DFT results

## polar o-phase (Pca21) ZrO2 (111) film with 5 layers of metal ions and vacuum on both sides, polar axis c, with 3 H2O taken up on each face per 46 Å² cell
one-shot HSE06 on r²SCAN+rVV10 orbitals and geometries results
remark: not checked against measurements; sensitive to the arrangement of H
ionisation energy minus that of the adsorbate-free film (taken from the bulk valence band edge, mean of both sides): -0.85 eV

## unsupported 6-cation-layer HfO2 (100) slab cleaved from the centrosymmetric orthorhombic Pbcn phase, indexed on a 4.9 × 5.7 × 5.2 Å cell, with 1 × (O replaced by NH) on each face per 30 Å² cell
one-shot HSE06 on r²SCAN+rVV10 orbitals and geometries results
remark: not checked against measurements; sensitive to the arrangement of H
ionisation energy minus that of the adsorbate-free film (taken from the bulk valence band edge, mean of both sides): -1.21 eV

## polar o-phase (Pca21) Hf0.5Zr0.5O2 (100) film with 6 layers of metal ions and vacuum on both sides, polar axis c, Hf and Zr in alternate planes, with 2 NH3 taken up on each face per 26 Å² cell
one-shot HSE06 on r²SCAN+rVV10 orbitals and geometries results
remark: not checked against measurements; sensitive to the arrangement of H
ionisation energy minus that of the adsorbate-free film (taken from the bulk valence band edge, mean of both sides): -3.39 eV